r²SCAN+rVV10 run on clean Cu(111) surface, HfCl4 adsorbed on a full inhibitor layer of ethanethiol (bound by EtSH → C2H5S* + ½ H2; 6.1 per nm²), less one molecule per cell,, 1.48 nm² surface unit cell (remark: the inhibitors move aside, over an unknown barrier) finished: nearest-neighbor distance from the molecule's Cl to surface Cu = 2.57 Å, d_min(Hf_molecule–S_inhibitor) = 2.68 Å, vertical position of the precursor's Hf atom relative to the topmost non-hydrogen atom of the unperturbed layer, positive above = -0.6 Å, adsorbate net charge from Bader analysis = -0.18 e